We ran TASK on r2SCAN geometries on 4H-SiC:Bi (P63mc, 1.56% of C sites, [Bi] = 7.6×10²⁰ cm⁻³) (periodic array of neutral dopants, site beside 4 Si (hexagonal), at the undoped r2SCAN lattice, site symmetry 3m, no spin-orbit coupling) (remark: not checked against measurements; another form is close in energy, and other methods may prefer it; one dopant per cell can't show mixed charge states) and found that its n/ND is 1. When gas-phase ligand exchange between GaH(CH3)2 and BH3 to form GaH2(CH3) and BH2CH3 is calculated with PW6B95-D3(BJ)//ωB97X-D3(BJ) (remark: not checked against measurements), the H(products) − H(reactants) at 298 K is -24.8 kJ mol⁻¹. We ran hybrid DFT (HSE06) on an As vacancy with added S near the interface of Al2O3 on cation-terminated In0.5Ga0.5As(001) (2.0 Å into the In0.5Ga0.5As from interface 1, the upper cation-terminated (001) face of In0.5Ga0.5As against Al2O3) (remark: one site in one model; one charge is only metastable; this method missed its lab check) and found that its energy of the +1/0 transition level relative to the valence-band edge of In0.5Ga0.5As is 1.41 eV, its energy of the +1/-1 transition level relative to the valence-band edge of In0.5Ga0.5As is 1.30 eV and its energy of the 0/-1 transition level relative to the valence-band edge of In0.5Ga0.5As is 1.19 eV. We ran DFT (LDA) on wurtzite AlN with Zn on 8.33% of the cation sites and Zr on 8.33% of the cation sites ((0001) film at +3% biaxial strain, one quasi-random Al40Zn4Zr4N48 cell, lowest unconstrained path found for polarization reversal in 48 formula units) (remark: not checked against measurements) and found that its switching barrier Eb is 64.5 meV per formula unit. When Cd substituting for B at the B core of a 90° Shockley partial in boron arsenide (space group F-43m, No. 216) (Burgers vector 1/6⟨112⟩, line along ⟨110⟩, glide plane (111), core structure: glide set, with the double-period reconstruction, one defect per 13.5 Å of line) is calculated with DFT (r2SCAN) (remark: this method missed its lab check in Si; the clean dislocation would itself be charged), the Eb to the dislocation (Eb > 0 attractive), EF at midgap, q_core = 0, q_bulk = -1 is 1.24 eV. We ran rev-vdW-DF2//r2SCAN+rVV10 on the reaction BH3(g) + Cl* → BH2* + HCl(g) (exchange with a surface group; the two bonds swap partners) at a surface Sn atom next to Ge on Ge(001)-(2×1):Cl (2.56 nm² cell) (remark: not checked against measurements; the saddle covers only part of the step) and found that its Ea from the adsorbed state is 0.69 eV, its energy of the transition state above the separated reactants is 0.24 eV and its overall barrier height, largest energy difference between any state and a later, higher one, counting desorption is 0.69 eV. When the (Hf_Zr–O_i) defect complex in m-zirconia (charge -1, spin 1/2, about C1 symmetry, nucleus: Zr with 8 O at 2.07 to 2.33 Å, 2.11 Å from the atom with the most spin) is calculated with DD-PBE0 on HSE06 geometries (remark: this charge is never the stable one), the e²qQ/h (⁹¹Zr) is 25.5 MHz and the net spin within the atom's Voronoi cell is -0.017 electrons. When the reaction Si-H + HCl → Si-Cl + H2 of one molecule with one Si-H bond in amorphous SiCN:H with a hydrogen content of 21 at.% (simulation cell Si46N32C26H28) (at one 1.5 Å bond picked as typical, with the attacked Si bonded to H at 1.50, C at 1.78, C at 1.82 and C at 1.97 Å, and the leaving H to 1 Si, with the molecule beside it, before it reacts) is calculated with r2SCAN+rVV10 (remark: the glass is a bond-switching model), the r(Si_attacked–H_leaving) is 1.49 Å, the d(Si–Cl) between the attacked atom and the Cl from the molecule is 4.06 Å, the d(Cl_molecule–H_transferred) is 1.31 Å and the leaving-H to transferred-H distance is 2.64 Å. We ran r2SCAN ΔSCF on the nearest metal to an H on metal at an O vacancy holding two H (charge 0) in non-crystalline In–Ga–Zn oxide with [In]:[Ga]:[Zn] = 3:2:1 (remark: not checked against measurements; a learned potential made the glass) and found that its mean shift in In 3d core-electron binding energy (ΔCEBE) across 6 sites where the atom is indium, measured from that element's average in the defect-free film is -0.07 eV, its In 3d BE shift vs. the defect-free film's In mean (lowest of 6 In sites) is -0.72 eV, its XPS binding-energy shift of In 3d from the indium average in the defect-free film (highest value among 6 sites where the probed atom is In) is 0.63 eV and its 1-standard-deviation spread of the In 3d XPS chemical shift over the 6 sites at which that atom is indium is 0.45 eV. We ran hybrid DFT (HSE06) on the (P_Ge–Sb_Si) defect complex in zinc-blende Si0.5Ge0.5 (an ordered alloy, charge +1, spin 1/2, about C3v symmetry, nucleus: P with 3 Si at 2.29 Å and 1 Sb at 2.76 Å, part of the defect and with the most spin) (remark: the isotropic part lacks core polarization) and found that its ³¹P principal hyperfine coupling constant (smallest in magnitude) is 471 MHz, its intermediate-magnitude principal value of the ³¹P hyperfine tensor is 471 MHz and its largest-magnitude principal value of the ³¹P hyperfine tensor is 714 MHz. We ran DD-r2SCAN + one-dimensional multiphonon theory with HSE06 coupling on the N_O defect in hexagonal lanthanum oxide (space group P-3m1, No. 164) (net spin 2 μB at charge +3 and 1 μB at charge +2) (remark: one charge is never the lowest (negative U); the host also self-traps holes; such values missed their lab check badly, and real capture can be far faster) and found that its direct NMP hole capture cross section, 300 K, charge state +2 is 5.2e-19 cm². When randomly placed Ga atoms on Si sites in TiSi2 (space group Fddd) (2.9 per 100 lattice sites, or 4% of the Si sites) is calculated with DFT (PBEsol), the RMS atomic displacement from lattice sites is 0.03 Å and the maximum principal strain relative to the perfect crystal at equal volume, in any cell, ±2 percentage points is 0.1 %. When a bilayer of GaSe-type GaInS2 (S-Ga-In-S from the bottom) on ZrS2 in AbC BccB stacking (sites lettered from the bottom, anions in capitals, strained to a common lattice) is calculated with rev-vdW-DF2 with spin-orbit coupling (remark: not checked against measurements), the valence band maximum with respect to the top-side vacuum level, at 0.21 of the Γ→K distance is -6.697 eV, the proportion of the valence-band-edge state localised in layer 1 from the bottom is 16 %, the proportion of the valence-band-edge state localised in layer 2 from the bottom is 84 %, the conduction band edge at M with respect to the vacuum level above the slab is -5.793 eV, the wavefunction weight on layer 1 from the bottom at the conduction band edge Ec is 99 % and the wavefunction weight on layer 2 from the bottom at the conduction band edge Ec is 1 %. We ran DFT (PBEsol) on the band of the bend of HfH bonded to two Cl and two O (mixed with the motion of the slab's own bonds; Si-O stretch of OH bonded to Hf and Si; one mode per cell) at the reacting site after the step O-HfCl3* + H2 → O-HfHCl2* + HCl (earlier: HfCl4 binds at O-H and loses Cl as HCl) on α-cristobalite SiO2(101) slab bearing 4.9 single silanols (≡Si-OH) per square nanometer of surface (1.6 nm² cell) (remark: not checked against measurements; the product may have lower forms; less sure, as it couples to atoms that were held; rough, from few k-points) and found that its per-cell infrared absorption intensity summed over x and y in the surface plane is 160 km/mol. When the first intermediate in the aqueous cleavage of the Ge-Ge bond of Ge(GeH3)(OH)F-GeH3 (a cluster model of germanium) by HF2⁻ (3 further explicit waters, etchant at 1 mol/L, associative path; at this point: adduct) is calculated with B3LYP-D4/C-PCM, the length of the Ge–Ge bond to the leaving group is 2.440 Å. When one Ne atom in TiSi2O6 with an amorphous structure is calculated with PBE0-D3(BJ) on r2SCAN+rVV10 geometries (remark: not checked against measurements; a learned potential made the glass; in some cells counted from a lower form of the glass), the migration barrier from the lowest-energy site to the highest saddle point on the most favorable path through the glass, median across 5 simulation cells is 0.58 eV.